At the r2SCAN+rVV10 level, Ba₂Cd₂As₂O in P6₃/mmc shows an enthalpy of formation of -1.4 eV/atom.